Calculations on Ca₂Si₅N₈ in Cc with r2SCAN yield a change of the gap with temperature near 300 K at a fixed lattice, with r2SCAN's phonons of -0.515 meV/K.